DFT results

Within PET-OMAD-S (machine-learned potential), Ta$_{4}$Nb$_{2}$V [Cmmm, orthorhombic] is found to have a transverse speed of sound in a polycrystal of 1.910 km/s and an elastic Debye temperature of 248.4 K.